Computed values

r2SCAN+rVV10 gives C17H18N2O (P21) a 2p orbital population per N atom (occupied states) of 3.4 and a barycentre of the filled part of the N 2p band referenced to the valence band edge Ev of -4.91 eV.